First-principles data

With HSEsol, we obtain for Cu2Au3 (space group P-3m1) (+3.6% [11-20] uniaxial strain) a DOS within ~0.2 eV of EF of 0.234 states/eV per atom.
Calculations on La6In2C (space group Fm-3m) with r2SCAN yield a DOS within ~0.2 eV of EF of 0.976 states/eV per atom.